According to r2SCAN+U, tetragonal BaFe2O6Sr2 [#139] has an average net Bader charge per Ba atom of 1.54 e, an average net Bader charge per Sr atom of 1.60 e, an average net Bader charge per Fe atom of 1.75 e and an average net Bader charge per O atom of -1.37 e.